First-principles data

At the r2SCAN + SOC level, Rb2ZnSnCl6 (rubidium zinc tin chloride) (P1) shows a r2SCAN gap with SOC of 3.51 eV.